r2SCAN+rVV10 run on amorphous SiO₂ surface with 1.4 free OH/nm², etch step (*O)SiF3 + HF(g) + NH3(g) → *OH + NH3(g) + SiF4(g) (HF breaking the last Si-O back bond, with NH3 as the proton's relay; once the site has reacted with 2 HF), scission of the 1.59 Å bond at the Si with starting bonds Si-F 1.56, 1.57, 1.58 Å and Si-O 1.59 Å, in-plane cell area 1.45 nm² (remark: this method missed its lab check on barriers; a barrierless path may exist; a higher saddle may lie on the way; one patch of a glass that a learned potential made; one site of one small amorphous model; the saddle covers only a later part of the step; the surface is metastable, as it has a lower form) finished: Ea from the start of the path = 0.40 eV, ETS (relative to separated reactants) = -1.23 eV, effective barrier (largest energy rise from an earlier to a later state along the pathway, including desorption) = 1.59 eV